(110)-oriented LaAuCuGa2 surface [#129], 8.7 Å film / SevenNet-l3i5 (machine-learned potential) / E_surf: 0.85 J/m^2
(110)-oriented Ga2SnTe surface [#122], 13.1 Å film / HISS+SOC (remark: doubtful: it includes the strain energy of another functional's geometry) / E_surf: 0.53 J/m^2
(010)-oriented ZrNb2C3 surface [#71], 4.5 Å film / r²SCAN / E_surf: 1.71 J/m^2
(100)-oriented BaVN3 surface [#63], 8.5 Å film / PBEsol (remark: doubtful: the cells may differ in a second way, such as a distortion that only some of them made, so their differences needn't come from the stated change) / E_surf: 1.26 J/m^2
(001)-oriented RbNaCdO2 surface [#15], 7.2 Å film / r²SCAN / E_surf: 0.56 J/m^2
(100)-oriented Ga5As4Sb surface [#82], 4.5 Å film / PBEsol / E_surf: 0.99 J/m^2
(11-20)-oriented ZrNb3CN3 surface [#156], 6.1 Å film / PBEsol / E_surf: 2.95 J/m^2
(100)-oriented NbFeNi2 surface [#139], 5.4 Å film / PBEsol / E_surf: 2.78 J/m^2
Y2Ni2Sn [P4/mbm], (100) surface, 7.3 Å film / r²SCAN / E_surf: 1.43 J/m^2
CaLaCo4P4 [P4/mmm], (101) surface, 14.2 Å film / PBEsol / E_surf: 1.42 J/m^2
(10-10)-oriented Zr3MnAl3Si2 surface [#189], 22.7 Å film / HSE06 (remark: doubtful: it includes the strain energy of another functional's geometry) / E_surf: 1.73 J/m^2
(10-10)-oriented Ca6PdBi2 surface [#189], 7.2 Å film / PBEsol / E_surf: 0.61 J/m^2
Pb5SnS4Se2 [P-3m1], (10-10) surface, 7.3 Å film / PBEsol / E_surf: 0.38 J/m^2
TiCo3 [R-3m], (0001) surface, 18.4 Å film / r²SCAN (remark: doubtful) / E_surf: 2.34 J/m^2
(010)-oriented LiLa2O3H surface [#71], 9.3 Å film / PBEsol / E_surf: 1.07 J/m^2
(11-20)-oriented In4P3As surface [#160], 6.3 Å film / MACE-MPA-0+D3(BJ) (machine-learned potential) / E_surf: 0.74 J/m^2
Sc3RuAl3Sn2 [P-62m], (10-10) surface, 18.0 Å film / SevenNet-l3i5 (machine-learned potential) / E_surf: 0.94 J/m^2
(10-10)-oriented Ca2Pd4InSn surface [#164], 7.9 Å film / SevenNet-l3i5 (machine-learned potential) / E_surf: 0.94 J/m^2
(001)-oriented FeSi-type PdGa surface, 14.6 Å film / r2SCAN+D3(BJ)-ATM (remark: doubtful: it includes the strain energy of another functional's geometry) / E_surf: 1.40 J/m^2
(100)-oriented Rh2Pt surface [#139], 4.1 Å film / HSE06 (remark: doubtful: it includes the strain energy of another functional's geometry) / E_surf: 2.25 J/m^2
Ca4Ga2Al [R-3m], (0001) surface, 16.7 Å film / MS0 (remark: doubtful: it includes the strain energy of another functional's geometry) / E_surf: 0.44 J/m^2
(11-20)-oriented Mg2Pb2SnS5 surface [#166], 3.9 Å film / MACE-MPA-0 (machine-learned potential) / E_surf: 0.14 J/m^2
(0001)-oriented MgGa2 surface [#194], 6.8 Å film / PBEsol (remark: doubtful: the cells may differ in a second way, such as a distortion that only some of them made, so their differences needn't come from the stated change) / E_surf: 1.33 J/m^2
(0001)-oriented hcp cobalt surface, 13.9 Å film / HSE06 (remark: doubtful: it includes the strain energy of another functional's geometry) / E_surf: 0.88 J/m^2 [expt.: Co (β (HCP), P63/mmc): mean surface energy = 2.1 J/m²]
(001)-oriented VNbO4 surface [#88], 5.1 Å film / HISS (remark: doubtful: it includes the strain energy of another functional's geometry) / E_surf: 0.63 J/m^2
CoNi2Cu [R-3m], (11-20) surface, 4.9 Å film / PET-OMat-S (machine-learned potential) / E_surf: 2.27 J/m^2
(010)-oriented CdZn3Se2Te2 surface [#8], 4.2 Å film / r2SCAN+D3(BJ) / E_surf: 0.37 J/m^2
(100)-oriented PdCo2Ge2 surface [#127], 10.2 Å film / CHGNet 0.3.0 (machine-learned potential) / E_surf: 1.00 J/m^2
ZrTiAs [I4/mmm], (100) surface, 7.5 Å film / HSE06 (remark: doubtful: it includes the strain energy of another functional's geometry) / E_surf: 2.08 J/m^2
(101)-oriented La4YGa5 surface [#123], 7.2 Å film / HSE12s (remark: doubtful: it includes the strain energy of another functional's geometry) / E_surf: 1.07 J/m^2
(001)-oriented CaIrGa4 surface [#51], 13.8 Å film / PBEsol / E_surf: 1.07 J/m^2
(110)-oriented Ag3Al5 surface [#123], 6.1 Å film / PBEsol / E_surf: 1.08 J/m^2